{"formula": "Ru2Al3", "sg": "I4/mmm", "case": "randomly placed Al vacancies, 6.0 per 100 lattice sites, or 10% of the Al sites", "xc": "GGA-PBEsol", "closest Ru···Ru contact [Å]": 2.36, "smallest separation between any ruthenium atom and its nearest aluminum neighbour [Å]": 2.41, "closest Al···Al contact [Å]": 2.58}